Calculated properties

| Formula | Symmetry | Case | Functional | Remark | Energy of formation [eV] |
|---|---|---|---|---|---|
| rhombohedral Br6 Mn1 Na2 Pb1 | R3 | Pb$_\text{Br}^{×}$ center (site 2 of 2), 30-atom supercell, elemental reference states | r2SCAN+rVV10 | doubtful: it includes the strain energy of another functional's geometry | 4.48 |
| rhombohedral Al3 Ir1 Mg2 | R$\bar{3}$m | Mg$_\text{Al}^{×}$ center, 24-atom supercell, elemental reference states | MS-PBEl | doubtful: it includes the strain energy of another functional's geometry | 0.55 |
| orthorhombic Ga3 Lu5 O1 | Fmmm | V$_\text{Lu}^{×}$ center (4-fold site), 36-atom supercell, elemental reference states | r2SCAN+rVV10 | - | 2.73 |
| NbSi2 | P3112 | neutral N interstitial, 27-atom cell, Si-rich | MACE-MPA-0 (machine-learned potential) | - | 1.26 |
| AgGa2Al5 | C2/m | neutral Ga vacancy, 32-atom cell, from the pure elements | MS0 | doubtful: it includes the strain energy of another functional's geometry | 0.55 |
| monoclinic Al2 Nb1 O8 Ta1 | Cm | V$_\text{O}^{×}$ center (site 6 of 8), 36-atom supercell, elemental reference states | r2SCAN+rVV10 | doubtful: it includes the strain energy of another functional's geometry | 6.81 |
| cubic Hf1 S2 | Fd$\bar{3}$m | O$_\text{i}^{×}$ center, 24-atom supercell, S-rich conditions | HSE06 | doubtful: it includes the strain energy of another functional's geometry | -0.71 |
| orthorhombic ordered ZnSe$_{0.75}$Te$_{0.25}$ | Pmm2 | H$_\text{i}^{×}$ center, 32-atom supercell, elemental reference states | HSE06+D3(BJ) | doubtful: it includes the strain energy of another functional's geometry | 2.55 |
| TaNbW6 | P4/mmm | neutral Ta vacancy, 32-atom cell, from the pure elements | HSE06 | doubtful: it includes the strain energy of another functional's geometry | 5.13 |
| tetragonal Nb1 Se1 Si1 | P4/nmm | V$_\text{Nb}^{×}$ center, 48-atom supercell, elemental reference states | LDA | doubtful: it includes the strain energy of another functional's geometry | 2.59 |
| tetragonal Cd1 Pb2 S1 Se2 | I4mm | S$_\text{Cd}^{×}$ center, 30-atom supercell, elemental reference states | HSE06 | doubtful: it includes the strain energy of another functional's geometry | 3.21 |
| orthorhombic As4 Ga5 N1 | Imm2 | V$_\text{As}^{×}$ center (site 1 of 2), 30-atom supercell, elemental reference states | PBEsol | - | 2.46 |